Computed values

formula & symmetry & functional & mean interband ε2 from 800 to 2500 nm \\
\hline
Ba2Pt6ZnAs & C2/m & r²SCAN & 22 \\
Sr$_{2}$NiSi$_{3}$ & Pmm2 & r²SCAN & 14 \\
monoclinic WNbCe₂N₆ & P2₁/c, monoclinic & r²SCAN & 12 \\
CaRuGa & P4/nmm & r²SCAN & 8.4 \\
Ba$_{2}$PdCu$_{3}$Sb$_{4}$ & P-4m2 & r²SCAN & 27 \\
HfRuRh$_{2}$B & P4/mmm & r²SCAN & 16 \\
Hf3Pd12Ga & P4/mmm & r²SCAN & 18 \\
FeSi2 & C2/m & r²SCAN & 4.0 \\
TaNiIr & P6$_{3}$/mmc & r²SCAN & 37 \\
TaNi$_{2}$Au & I-4m2 & r²SCAN & 21 \\
AgAu$_{3}$ & Cmmm & r²SCAN & 6.6 \\
Au$_{4}$Zn$_{5}$ & C2/m & r²SCAN & 35 \\